DFT results

NiAu<sub>3</sub> (I4/mmm, tetragonal)
functional: r2SCAN
interband ε2 (0.5 eV): 92
interband ε2 (0.75 eV): 59
interband ε2 (1 eV): 42
interband ε2 (1.25 eV): 29
interband ε2 (1.5 eV): 23
interband ε2 (2 eV): 19

Ti<sub>3</sub>Cu<sub>4</sub>In<sub>2</sub> (P-3m1, trigonal)
functional: r2SCAN
interband ε2 (0.5 eV): 37
interband ε2 (0.75 eV): 33
interband ε2 (1 eV): 25
interband ε2 (1.25 eV): 22
interband ε2 (1.5 eV): 24
interband ε2 (2 eV): 19

Ba<sub>2</sub>CuAu<sub>3</sub>Bi<sub>4</sub> (P-4m2, tetragonal)
functional: r²SCAN+rVV10
interband ε2 (3 eV): 12
interband ε2 (5 eV): 6.9

NbWIrPt (Pmmm)
functional: r2SCAN
interband ε2 (0.5 eV): 33
interband ε2 (0.75 eV): 27
interband ε2 (1 eV): 23
interband ε2 (1.25 eV): 23
interband ε2 (1.5 eV): 28
interband ε2 (2 eV): 34